First-principles data

KSnO2 (P-1) by r²SCAN → bulk modulus 33 GPa
Co3Pd (P63/mmc) by r²SCAN → bulk modulus 204 GPa